First-principles data

| Formula | Case | Functional | Remark | Result |
|---|---|---|---|---|
| the reaction CHC(O)O* + O* → CC(O)O* + OH* on Mo(321) | - | harmonic transition-state theory on rev-vdW-DF2 | this method missed its lab check on barriers | log₁₀(k1/s⁻¹), forward step, per site with θ = 1 for each adsorbed reactant, T = 200 °C 1.9; log₁₀(k1/s⁻¹), forward step, per site with θ = 1 for each adsorbed reactant, T = 300 °C 3.9; log₁₀(k1/s⁻¹), forward step, per site with θ = 1 for each adsorbed reactant, T = 400 °C 5.3; base-10 logarithm of the per-site reverse rate constant in s⁻¹ at 300 °C and unit coverages 5.5 |
| surface reaction SiHCl2_ads → SiCl2_ads + H_ads on CoSi(100), Co/Si termination | - | harmonic transition-state theory on optB88-vdW//rev-vdW-DF2 | the same calculation in rev-vdW-DF2 missed its lab check on barriers | log10 k_fwd (s⁻¹) at 200 °C 10.8; log10 k_fwd (s⁻¹) at 300 °C 11.3; log10 k_fwd (s⁻¹) at 400 °C 11.7 |
| bond scission of adsorbed CCHC(C)CH(C)O that gives CCHC(C)CHC* and O* on ruthenium (10-11) | - | harmonic transition-state theory on r²SCAN+rVV10//rev-vdW-DF2 | the same calculation in rev-vdW-DF2 missed its lab check on barriers | log10 k_fwd (s⁻¹) at 200 °C 10.2; log10 k_fwd (s⁻¹) at 300 °C 10.7; log10 k_fwd (s⁻¹) at 400 °C 11.1; base-10 logarithm of the per-site reverse rate constant in s⁻¹ at 300 °C and unit coverages -5.4 |
| elementary step Al(CH3)3Br* + * → Al(CH3)3* + Br* on Al3Ta(110) with Al termination | - | harmonic transition-state theory on rev-vdW-DF2 | this method missed its lab check on barriers; only an estimate, as no saddle converged | log10 k_fwd (s⁻¹) at 200 °C 10.9; log10 k_fwd (s⁻¹) at 300 °C 11.4; log10 k_fwd (s⁻¹) at 400 °C 11.8; base-10 logarithm of the per-site reverse rate constant in s⁻¹ at 300 °C and unit coverages 8.5 |
| dissociation of adsorbed SiH3F into adsorbed SiH3 and F on Mo/Si-terminated tetragonal MoSi2(110) | - | harmonic transition-state theory on r²SCAN+rVV10//rev-vdW-DF2 | the same calculation in rev-vdW-DF2 missed its lab check on barriers; it probably has a faster way to split | log10 k_fwd (s⁻¹) at 200 °C 4.6; log10 k_fwd (s⁻¹) at 300 °C 6.0; log10 k_fwd (s⁻¹) at 400 °C 7.1; base-10 logarithm of the per-site reverse rate constant in s⁻¹ at 300 °C and unit coverages 10.6; log10 of the reaction probability per gas-surface collision at 300 °C 0.0 |
| the reaction Rh(CH2CHCH2)* + O* → Rh(CH2CHCH)* + OH* on Rh(211) | - | harmonic transition-state theory on RPBE//rev-vdW-DF2 | - | log₁₀(k1/s⁻¹), forward step, per site with θ = 1 for each adsorbed reactant, T = 200 °C -0.7; log₁₀(k1/s⁻¹), forward step, per site with θ = 1 for each adsorbed reactant, T = 300 °C 1.6; log₁₀(k1/s⁻¹), forward step, per site with θ = 1 for each adsorbed reactant, T = 400 °C 3.3; base-10 logarithm of the per-site reverse rate constant in s⁻¹ at 300 °C and unit coverages 0.9 |
| reaction H2* + Cl* → HCl* + H* on Si-terminated TaSi2(10-12) | - | harmonic transition-state theory on r²SCAN+rVV10//rev-vdW-DF2 | the same calculation in rev-vdW-DF2 missed its lab check on barriers | log₁₀(k1/s⁻¹), forward step, per site with θ = 1 for each adsorbed reactant, T = 200 °C -1.6; log₁₀(k1/s⁻¹), forward step, per site with θ = 1 for each adsorbed reactant, T = 300 °C 0.3; log₁₀(k1/s⁻¹), forward step, per site with θ = 1 for each adsorbed reactant, T = 400 °C 1.7; base-10 logarithm of the per-site reverse rate constant in s⁻¹ at 300 °C and unit coverages 9.3 |
| reaction ScCpCl* → Sc(Cp)* + Cl* on Al/Sc-terminated Al3Sc(111) | - | harmonic transition-state theory on RPBE//rev-vdW-DF2 | the saddle has no imaginary mode on a rigid slab | log10 k_fwd (s⁻¹) at 200 °C 3.9; log10 k_fwd (s⁻¹) at 300 °C 5.4; log10 k_fwd (s⁻¹) at 400 °C 6.5; base-10 logarithm of the per-site reverse rate constant in s⁻¹ at 300 °C and unit coverages 12.0 |
| step in which adsorbed RuCl2(CO)3 and adsorbed AlH3 react to give adsorbed RuCl(CO)3 and adsorbed AlH3Cl on Al-terminated RuAl(100) | - | harmonic transition-state theory on r²SCAN+rVV10//rev-vdW-DF2 | the same calculation in rev-vdW-DF2 missed its lab check on barriers; no saddle, as the path falls straight to the products | log₁₀(k1/s⁻¹), forward step, per site with θ = 1 for each adsorbed reactant, T = 200 °C 9.6; log₁₀(k1/s⁻¹), forward step, per site with θ = 1 for each adsorbed reactant, T = 300 °C 10.1; log₁₀(k1/s⁻¹), forward step, per site with θ = 1 for each adsorbed reactant, T = 400 °C 10.4; base-10 logarithm of the per-site reverse rate constant in s⁻¹ at 300 °C and unit coverages 0.7 |
| elementary step Ti(NH2)(HF)F2* → Ti(NH2)F2* + HF* on TiN(100) with mixed N/Ti termination | - | harmonic transition-state theory on rev-vdW-DF2 | this method missed its lab check on barriers; freeing the products takes more than this barrier; a reactant or product has no intact minimum | log10 k_fwd (s⁻¹) at 200 °C 9.5; log10 k_fwd (s⁻¹) at 300 °C 10.1; log10 k_fwd (s⁻¹) at 400 °C 10.5 |
| the reaction cyclo[CH(Si)CHCHCHCH]* → (Cp)* + Si* on Ni/Si-terminated NiSi(111) | - | harmonic transition-state theory on optB88-vdW//rev-vdW-DF2 | the same calculation in rev-vdW-DF2 missed its lab check on barriers | log10 k_fwd (s⁻¹) at 200 °C 9.8; log10 k_fwd (s⁻¹) at 300 °C 10.6; log10 k_fwd (s⁻¹) at 400 °C 11.1; base-10 logarithm of the per-site reverse rate constant in s⁻¹ at 300 °C and unit coverages 6.1 |
| splitting of adsorbed TiI into titanium and iodine adatoms on the aluminum-terminated (110) face of gamma-phase TiAl | - | harmonic transition-state theory on r²SCAN+rVV10//rev-vdW-DF2 | the same calculation in rev-vdW-DF2 missed its lab check on barriers; the energy of spin polarization is rev-vdW-DF2's; the slab's lower magnetic state isn't used | log10 k_fwd (s⁻¹) at 200 °C 1.7; log10 k_fwd (s⁻¹) at 300 °C 3.5; log10 k_fwd (s⁻¹) at 400 °C 4.8; base-10 logarithm of the per-site reverse rate constant in s⁻¹ at 300 °C and unit coverages 11.7 |
| surface reaction AlHCl_ads → AlCl_ads + H_ads on RhAl(110), Al/Rh termination | - | harmonic transition-state theory on rev-vdW-DF2 | this method missed its lab check on barriers; a bond is so stretched that an adsorbate may be little more than its pieces | log10 k_fwd (s⁻¹) at 200 °C 13.0; log10 k_fwd (s⁻¹) at 300 °C 13.1; log10 k_fwd (s⁻¹) at 400 °C 13.1 |
| TiCl_ads → Ti_ads + Cl_ads on the Si termination of C49-TiSi2(021) (unit cell with a < c < b) | - | harmonic transition-state theory on optB88-vdW//rev-vdW-DF2 | the same calculation in rev-vdW-DF2 missed its lab check on barriers; the surface itself rearranges | log10 k_fwd (s⁻¹) at 200 °C -0.8; log10 k_fwd (s⁻¹) at 300 °C 1.4; log10 k_fwd (s⁻¹) at 400 °C 3.0; base-10 logarithm of the per-site reverse rate constant in s⁻¹ at 300 °C and unit coverages 8.7 |
| reaction Al(iPr-amd)* → Al* + iPr-amd* on Al-terminated θ-CuAl2(001) | iPr-amd: N,N'-diisopropylacetamidinate | harmonic transition-state theory on optB88-vdW//rev-vdW-DF2 | the same calculation in rev-vdW-DF2 missed its lab check on barriers; no saddle, as the path falls straight to the products | log10 k_fwd (s⁻¹) at 200 °C 9.1; log10 k_fwd (s⁻¹) at 300 °C 9.9; log10 k_fwd (s⁻¹) at 400 °C 10.5; base-10 logarithm of the per-site reverse rate constant in s⁻¹ at 300 °C and unit coverages 5.9 |
| the reaction Al(CH2CHCH2)(CH3)2* → Al(CH3)2* + CH2CHCH2* on Al/Ni-terminated NiAl(110) | - | harmonic transition-state theory on rev-vdW-DF2 | this method missed its lab check on barriers; the saddle has no imaginary mode on a rigid slab | log10 k_fwd (s⁻¹) at 200 °C 9.7; log10 k_fwd (s⁻¹) at 300 °C 10.3; log10 k_fwd (s⁻¹) at 400 °C 10.8; base-10 logarithm of the per-site reverse rate constant in s⁻¹ at 300 °C and unit coverages 7.7; log10 of the reaction probability per gas-surface collision at 300 °C 0.0 |
| splitting of an adsorbed O2 molecule into 2 O adatoms on Ir(111) | - | harmonic transition-state theory on rev-vdW-DF2 | this method missed its lab check on barriers | log10 k_fwd (s⁻¹) at 200 °C 11.9; log10 k_fwd (s⁻¹) at 300 °C 12.1; log10 k_fwd (s⁻¹) at 400 °C 12.3; base-10 logarithm of the per-site reverse rate constant in s⁻¹ at 300 °C and unit coverages -8.4; log10 of the reaction probability per gas-surface collision at 300 °C 0.0 |
| reaction WH2Cp2* + H* → WHCp2* + H2* on W(110) | - | harmonic transition-state theory on RPBE//rev-vdW-DF2 | the barrier may be far too high, as the path may not begin at the reactant's lowest pose | log₁₀(k1/s⁻¹), forward step, per site with θ = 1 for each adsorbed reactant, T = 200 °C -37.6; log₁₀(k1/s⁻¹), forward step, per site with θ = 1 for each adsorbed reactant, T = 300 °C -28.3; log₁₀(k1/s⁻¹), forward step, per site with θ = 1 for each adsorbed reactant, T = 400 °C -21.8; base-10 logarithm of the per-site reverse rate constant in s⁻¹ at 300 °C and unit coverages -22.8 |
| RuCl2(CO)3(ad) + SiI3(ad) → RuCl(CO)3(ad) + SiClI3(ad) on RuSi(110) (CsCl prototype, Ru/Si termination) | - | harmonic transition-state theory on rev-vdW-DF2 | this method missed its lab check on barriers; further bonds break past the saddle | log₁₀(k1/s⁻¹), forward step, per site with θ = 1 for each adsorbed reactant, T = 200 °C 1.7; log₁₀(k1/s⁻¹), forward step, per site with θ = 1 for each adsorbed reactant, T = 300 °C 3.8; log₁₀(k1/s⁻¹), forward step, per site with θ = 1 for each adsorbed reactant, T = 400 °C 5.3; base-10 logarithm of the per-site reverse rate constant in s⁻¹ at 300 °C and unit coverages 13.1 |
| elementary step AlH2(CH2CHCH2)* → AlH2* + CH2CHCH2* on IrAl(110) with mixed Al/Ir termination | - | harmonic transition-state theory on optB88-vdW//rev-vdW-DF2 | the same calculation in rev-vdW-DF2 missed its lab check on barriers; a bond is so stretched that an adsorbate may be little more than its pieces; the barrier may be far too high, as the path may not begin at the reactant's lowest pose; an earlier saddle may be higher | log10 k_fwd (s⁻¹) at 200 °C -2.5; log10 k_fwd (s⁻¹) at 300 °C -0.1; log10 k_fwd (s⁻¹) at 400 °C 1.5; base-10 logarithm of the per-site reverse rate constant in s⁻¹ at 300 °C and unit coverages -1.6 |
| reaction dmap* → CH3N(CH2)CH2CH(CH3)O* + H* on Ni(111) | dmap: 1-dimethylamino-2-propoxide | harmonic transition-state theory on rev-vdW-DF2 | this method missed its lab check on barriers | log10 k_fwd (s⁻¹) at 200 °C 5.1; log10 k_fwd (s⁻¹) at 300 °C 6.4; log10 k_fwd (s⁻¹) at 400 °C 7.4; base-10 logarithm of the per-site reverse rate constant in s⁻¹ at 300 °C and unit coverages 5.8 |
| reaction Mo((CH3)3CN)2(N(CH3)2)* → Mo((CH3)3CN)(N(CH3)2)* + (CH3)3CN* on Mo/N-terminated β-Mo2N(001) | - | harmonic transition-state theory on optB88-vdW//rev-vdW-DF2 | the same calculation in rev-vdW-DF2 missed its lab check on barriers; the program warned about an electronic state; the barrier may be too low, as DFT didn't follow the whole path | log10 k_fwd (s⁻¹) at 200 °C 1.9; log10 k_fwd (s⁻¹) at 300 °C 3.9; log10 k_fwd (s⁻¹) at 400 °C 5.3; base-10 logarithm of the per-site reverse rate constant in s⁻¹ at 300 °C and unit coverages 2.5 |
| the reaction Ta(NH2)Br* → Ta(NH)Br* + H* on N-terminated ε-TaN(10-11) | - | harmonic transition-state theory on r²SCAN+rVV10//rev-vdW-DF2 | the same calculation in rev-vdW-DF2 missed its lab check on barriers | log10 k_fwd (s⁻¹) at 200 °C 5.2; log10 k_fwd (s⁻¹) at 300 °C 6.6; log10 k_fwd (s⁻¹) at 400 °C 7.5; base-10 logarithm of the per-site reverse rate constant in s⁻¹ at 300 °C and unit coverages -3.6 |
| elementary step CH2N* + * → CH2* + N* on Mo3Si(110) with Si termination | - | harmonic transition-state theory on RPBE//rev-vdW-DF2 | - | log10 k_fwd (s⁻¹) at 200 °C -1.8; log10 k_fwd (s⁻¹) at 300 °C 0.9; log10 k_fwd (s⁻¹) at 400 °C 2.8; base-10 logarithm of the per-site reverse rate constant in s⁻¹ at 300 °C and unit coverages 3.1 |
| reaction NbCp(CO)4* → Nb(cyclo[CCHCHCHCH])(CO)4* + H* on Si-terminated NbSi2(10-12) | - | harmonic transition-state theory on optB88-vdW//rev-vdW-DF2 | the same calculation in rev-vdW-DF2 missed its lab check on barriers; the surface itself rearranges; the barrier may be far too high, as the path may not begin at the reactant's lowest pose; only an estimate, as no saddle converged | log10 k_fwd (s⁻¹) at 200 °C 3.6; log10 k_fwd (s⁻¹) at 300 °C 5.0; log10 k_fwd (s⁻¹) at 400 °C 6.0; base-10 logarithm of the per-site reverse rate constant in s⁻¹ at 300 °C and unit coverages 2.9; log10 of the reaction probability per gas-surface collision at 300 °C -1.7 |
| reaction AlH3Cl* + Cu* → AlH2Cl* + CuH* on Cu(111) | - | harmonic transition-state theory on RPBE//rev-vdW-DF2 | the saddle is only one stage's, and another may be higher; DFT didn't follow the whole path | log₁₀(k1/s⁻¹), forward step, per site with θ = 1 for each adsorbed reactant, T = 200 °C 10.6; log₁₀(k1/s⁻¹), forward step, per site with θ = 1 for each adsorbed reactant, T = 300 °C 11.1; log₁₀(k1/s⁻¹), forward step, per site with θ = 1 for each adsorbed reactant, T = 400 °C 11.4; base-10 logarithm of the per-site reverse rate constant in s⁻¹ at 300 °C and unit coverages 12.3 |
| reaction H2* → 2 H* on Sc/Si-terminated ScSi(010) (axes c < a < b) | - | harmonic transition-state theory on RPBE//rev-vdW-DF2 | the program warned about an electronic state | log10 k_fwd (s⁻¹) at 200 °C 6.7; log10 k_fwd (s⁻¹) at 300 °C 7.7; log10 k_fwd (s⁻¹) at 400 °C 8.3; base-10 logarithm of the per-site reverse rate constant in s⁻¹ at 300 °C and unit coverages 3.7; log10 of the reaction probability per gas-surface collision at 300 °C -5.9 |
| the reaction CH3CNC(CH3)NC(CH2)CH2* → CH2C(CH2)NC(CH3)NCCH2* + H* on Ni-terminated δ-Ni2Si(100) (axes b < a < c) | - | harmonic transition-state theory on r²SCAN+rVV10//rev-vdW-DF2 | the same calculation in rev-vdW-DF2 missed its lab check on barriers | log10 k_fwd (s⁻¹) at 200 °C 6.1; log10 k_fwd (s⁻¹) at 300 °C 7.1; log10 k_fwd (s⁻¹) at 400 °C 7.9; base-10 logarithm of the per-site reverse rate constant in s⁻¹ at 300 °C and unit coverages 7.4 |
| reaction Hdmap* → dmap* + H* on Si-terminated NiSi2(111) | Hdmap: 1-dimethylamino-2-propanol, dmap: 1-dimethylamino-2-propoxide | harmonic transition-state theory on RPBE//rev-vdW-DF2 | - | log10 k_fwd (s⁻¹) at 200 °C 5.3; log10 k_fwd (s⁻¹) at 300 °C 6.4; log10 k_fwd (s⁻¹) at 400 °C 7.2; base-10 logarithm of the per-site reverse rate constant in s⁻¹ at 300 °C and unit coverages -0.9; log10 of the reaction probability per gas-surface collision at 300 °C -12.9 |
| elementary step Co(CH3)Cl* → CoCl* + CH3* on CoAl(110) with mixed Al/Co termination | - | harmonic transition-state theory on r²SCAN+rVV10//rev-vdW-DF2 | the same calculation in rev-vdW-DF2 missed its lab check on barriers; the energy of spin polarization is rev-vdW-DF2's; may be too high, as its change with spin is borrowed; the slab's lower magnetic state isn't used | log10 k_fwd (s⁻¹) at 200 °C 10.2; log10 k_fwd (s⁻¹) at 300 °C 10.8; log10 k_fwd (s⁻¹) at 400 °C 11.3 |
| the reaction Ti(N(CH3)2)2(CH3)Cl* + H* → Ti(N(CH3)2)2Cl* + CH4* on Al-terminated Al3Ti(110) | - | harmonic transition-state theory on RPBE//rev-vdW-DF2 | - | log₁₀(k1/s⁻¹), forward step, per site with θ = 1 for each adsorbed reactant, T = 200 °C 7.3; log₁₀(k1/s⁻¹), forward step, per site with θ = 1 for each adsorbed reactant, T = 300 °C 8.4; log₁₀(k1/s⁻¹), forward step, per site with θ = 1 for each adsorbed reactant, T = 400 °C 9.2; base-10 logarithm of the per-site reverse rate constant in s⁻¹ at 300 °C and unit coverages -6.3 |
| the reaction cyclo[CH(SiCl3)CHCHCHCH]* → (Cp)* + SiCl3* on Si-terminated IrSi(011) (axes b < a < c) | - | harmonic transition-state theory on rev-vdW-DF2 | this method missed its lab check on barriers | log10 k_fwd (s⁻¹) at 200 °C -2.3; log10 k_fwd (s⁻¹) at 300 °C 0.7; log10 k_fwd (s⁻¹) at 400 °C 2.8; base-10 logarithm of the per-site reverse rate constant in s⁻¹ at 300 °C and unit coverages -5.8; log10 of the reaction probability per gas-surface collision at 300 °C -3.2 |